We ran HSE06 ΔSCF on r2SCAN geometries on the N–C complex ($\mathrm{N_{S}}$–$\mathrm{C_{S}}$) in 2H-tungsten disulfide (P6$_3$/mmc, #194) (2H polytype, at the measured lattice, charge -1, atom: C with 1 N at 1.68 Å and 3 W at 2.03 Å, part of the defect) (remark: such values missed their lab check) and found that its core-level C 1s binding-energy shift (relative to C on S's site at charge -2) is 2.22 eV. We ran DD-PBE0 on r2SCAN+rVV10 geometries on the 4-formula-unit SrTiO$_3$ perovskite supercell with 1 Al substituted for Ti and 1 F for O (lowest arrangement found, stress-free, space group P4) (remark: not checked against measurements) and found that its calculated band gap is 3.4 eV. We ran PBEsol (partly with r2SCAN force constants) + T-matrix and Boltzmann transport on substitutional Au on the Mg site in magnesium oxide (charge -1, no free-carrier scattering, 1e20 defects/cm³) (remark: the same calculation in r2SCAN missed its lab check on dopants that give free carriers; the defect's scattering is probably a little low) and found that its mean phonon-defect scattering rate (2 THz) is 56 ns⁻¹, its mean phonon-defect scattering rate (3 THz) is 14 ns⁻¹, its mean phonon-defect scattering rate (4 THz) is 23 ns⁻¹, its mean phonon-defect scattering rate (6 THz) is 60 ns⁻¹, its mean phonon-defect scattering rate (8 THz) is 130 ns⁻¹ and its mean phonon-defect scattering rate (12 THz) is 190 ns⁻¹. When O at the coincidence interface of Ru(0001) with O-terminated α-quartz SiO2(0001) (one solute atom per 0.82 nm², matched at 13:4 surface cells, rotated by 13.9°, SiO2 strained by -0.9% and -0.9%) is calculated with r²SCAN (remark: not checked against measurements; an idealized interface, with no sites tried inside the SiO2; the fracture surfaces are metastable; the bare oxygen-rich face may have a lower form), the free-surface segregation energy from an interstitial site in bulk Ru (negative if bound) (solute on the Ru fracture surface) is -4.31 eV. We ran rev-vdW-DF2 on tetragonal WSi$_2$(112) slab, Si-terminated, with adsorbed atomic H (remark: this method missed its lab check) and found that its formation energy (against H2(g)) is -0.57 eV. When L12 ZrRh$_3$ is calculated with GGA-PBEsol (remark: not checked against measurements), the ballistic conductance per area (across the (001) plane) is 1.04 ×10¹⁵ S/m², the ballistic conductance per area (across the (110) plane) is 1.05 ×10¹⁵ S/m², the ballistic conductance per area (across the (111) plane) is 1.08 ×10¹⁵ S/m² and the ballistic conductance per area (mean over all planes) is 1.06 ×10¹⁵ S/m². We ran PBEsol on HSE06 geometries on interstitial H (charge +1; 2.3 Å into the GaN from the interface at the N face (000-1) of GaN; nearest its centre are H at 0.0 Å, N at 1.0 Å and Ga at 2.0 Å) in a stack of Al$_2$O$_3$/GaN(0001) stack (remark: atoms' shifts narrowly missed their lab check; one small model of the interface; the glass has partly ordered) and found that its initial-state N 1s binding-energy shift caused by the defect (one atom 3.4 Å from the defect's centre) is 0.32 eV, its initial-state N 1s binding-energy shift caused by the defect (mean over 5 atoms 3.5 Å from the defect's centre) is 0.36 eV, its initial-state Ga 2p binding-energy shift caused by the defect (one atom 3.7 Å from the defect's centre, the lower in value of 2 sorts there) is 0.17 eV and its initial-state Ga 2p binding-energy shift caused by the defect (one atom 3.7 Å from the defect's centre, the higher in value of 2 sorts there) is 0.26 eV. We ran r2SCAN+rVV10 on trisilylamine adsorbed on bare monoclinic ZrO2(-111) (coverage 0.75 per nm², intact) (remark: not checked against measurements; at best metastable, as a reacted form is lower in r2SCAN+rVV10) and found that its adsorption energy (negative if bound) is -1.60 eV. We ran PBE0-D3(BJ)//ωB97X-D3(BJ) on the gas-phase dissociative electron attachment e⁻ + WOCl4(C2H4) → WOCl3(C2H4) + Cl⁻ (remark: not checked against measurements) and found that its thermochemical threshold energy at 0 K is -0.82 eV. We ran rev-vdW-DF2//PBE0-D3(BJ) on the gas-phase reaction Si(CH3)3(OC(CH3)(CHC(CH3)(O))) → Hacac + Si(CH2)(CH3)2 (Hacac: acetylacetone (enol)) (remark: the same calculation in ωB97M-V missed its lab check on main-group barriers) and found that its activation enthalpy at 298 K (one step) is 270.3 kJ/mol. When gaseous GeHF3 (name: trifluorogermane) is calculated with B2GP-PLYP-D3(BJ)//ωB97X-D3(BJ), the vertical ionization energy is 14.30 eV. We ran LAK on r2SCAN geometries on GaAs (F-43m) at 6.25% Ge occupancy of the Ga site (1.4×10²¹ Ge atoms per cm³) (periodic array of neutral dopants, at the undoped r2SCAN lattice, no spin-orbit coupling) (remark: not checked against measurements) and found that its number of free electrons per dopant is 1. When the gas-phase protolysis Ru(C2H5)Cp(CO)2 + CH3CH(CH3)OH → Ru(CH3CH(CH3)O)Cp(CO)2 + C2H6 is calculated with PW6B95-D3(BJ)//ωB97X-D3(BJ) (remark: the same calculation in ωB97M-V missed its lab check on activation energies), the activation enthalpy at 298 K (from separated reactants, singlet path) is 205.3 kJ/mol. We ran PBEsol on HSE06 geometries on substitutional N on the O site in zinc oxide (charge +2, spin 1/2, about Cs symmetry, nucleus: Zn with 4 O at 1.92 to 2.00 Å, 2.68 Å from the atom with the most spin) (remark: this charge is never the stable one) and found that its quadrupole coupling eQVzz/h of ⁶⁷Zn is 25.7 MHz and its net spin on the atom (in its Voronoi cell) is 0.005 electrons. When an O atom (bonded to 4 Zn; 3.02 Å from the defect) at an O vacancy (charge 0; the missing O was bonded to 1 In and 4 Zn; nearest metals Zn at 1.7 Å, Zn at 1.7 Å, In at 2.3 Å, Zn at 2.3 Å and Zn at 2.4 Å) in amorphous In-Zn oxide (In:Zn = 1:5) is calculated with r²SCAN (remark: such values missed their lab check; a learned potential made the glass; it may ionize in a larger cell), the quadrupole coupling C_Q of ¹⁷O is 3.17 MHz and the field-gradient asymmetry η is 0.46. We ran RPBE-D3//r2SCAN+rVV10 on AlCl3 adsorbed on GaN(10-10) with one OH on each top Ga and one H on each top N (molecularly adsorbed at 1.01 per nm²) (remark: not checked against measurements; at best metastable, as a reacted form is lower in r2SCAN+rVV10) and found that its adsorption energy (against half a free Al2Cl6 molecule) is -1.46 eV. When tetragonal (P42/nmc) ZrO2 with Ce on 6.25% of the cation sites (clamped to the polar phase's (001) plane at -3% biaxial strain, in its own lowest orientation, one quasi-random Zr30Ce2O64 cell) is calculated with r2SCAN+rVV10 (remark: this method missed its lab check), the energy relative to the polar Pca21 film is -22.4 meV per formula unit. When (tert-butyl)phosphine adsorbed on a-SiO$_2$ slab with 4.1 surface OH per nm² (1.45 nm² cell, gas at 10 Pa) is calculated with transition-state theory on optB88-vdW//r2SCAN+rVV10 (remark: not checked against measurements; one patch of a glass that a learned potential made; the slab has a lower form), the log10 of the equilibrium fractional coverage by the intact molecule, ignoring reactions (250 °C) is -3.5. When the Si adatom on Hf$_2$Si(110) (CuAl$_2$-type, Hf-terminated) (top atoms shifted to the lowest form found in the cut's own cell) is calculated with GGA-PBEsol (remark: the same calculation in r2SCAN missed its lab check on pure metals' adatoms; this form of the face wouldn't be stable in equilibrium; the path runs obliquely to this direction), the migration barrier (along [1-1-1]) is 1.07 eV, the activation energy of diffusion, formation plus migration (along [1-1-1], stoichiometric crystal at 300 °C) is 1.36 eV, the migration barrier (across [1-1-1]) is 1.07 eV and the activation energy of diffusion, formation plus migration (across [1-1-1], stoichiometric crystal at 300 °C) is 1.36 eV. When scission of surface-bound CCCHO into surface-bound HCO and C2 on Mo(111) is calculated with RPBE//rev-vdW-DF2 (remark: not checked against measurements), the reaction energy (each species adsorbed separately) is -0.03 eV. When wurtzite-structure GaN with 25% of its cation sites occupied by Sb (stress-free, one quasi-random Ga36Sb12N48 cell) is calculated with r2SCAN+rVV10, the mean Bader charge of Ga is 1.65 e, the mean Bader charge of Sb is 1.51 e and the mean Bader charge of N is -1.61 e. When the gas-phase reaction IrCp(CO)(N2) → IrCp(N2) + CO is calculated with ωB97M(2)//PBE0-D3(BJ) (remark: not checked against measurements), the bond dissociation enthalpy at 298 K is 280.8 kJ/mol. When the reaction SiI3N(C(CH3)(NCH3))(CH3)* → SiI2N(C(CH3)(NCH3))(CH3)* + I* on Si-terminated MnP-type RhSi(011) (axes b < a < c) is calculated with RPBE//rev-vdW-DF2 (remark: not checked against measurements; a lower, chelated state may have been missed), the reaction energy (each species adsorbed separately) is -1.64 eV. We ran DD-r2SCAN on a N monovacancy in aluminum nitride (net spin 0 μB at charge +1 and 1 μB at charge 0) and found that its mass-weighted displacement ΔQ between the charge states (+1/0) is 1.76 amu^½ Å and its largest displacement of an atom between the charge states (+1/0) is 0.14 Å.